S_Si substitution at the CSL Σ5 (210)[001] symmetric tilt boundary in CaF2-structured NiSi2, A = 1.30 nm² per solute by DFT (r2SCAN) (remark: not checked against measurements) => min E_seg vs. substitutional solute in bulk NiSi2 (E_seg < 0: segregation favored) -1.11 eV